Formula, Symmetry, Functional, Remark, Bulk modulus [GPa]
ZrNbP, I4/mmm, GGA-PBEsol, -, 179
Ba4Cl3FAt4, I-42m, rVV10, -, 29
trigonal Cd5MgSe3Te3, P3m1, GGA-PBEsol, -, 45
tetragonal V2Ir3Ga, P4/mmm, SevenNet-l3i5 (machine-learned potential), -, 214
tetragonal Y2ZrAs3, I4/mmm, r²SCAN, -, 95
tetragonal MoPtNi2, I4/mmm, GGA-PBEsol, -, 270
cubic MnFe3, Pm-3m, GGA-PBEsol, doubtful, 218
rhombohedral Sc2YGaN4, R3m, PET-OMat-S (machine-learned potential), -, 179
triclinic ordered Mg0.2Cd0.2Hg0.6O, P1, GGA-PBEsol, -, 81
monoclinic HfRuIBr5, Cm, PET-MAD-S 1.6+D3(BJ) (machine-learned potential), -, 17
triclinic BaCu2TiS3Se, P1, PET-MAD-S 1.6 (machine-learned potential), -, 46
tetragonal BaNi2Ge2O7, I4/mmm, rigid-ion Morse (force field), not the ground state, 195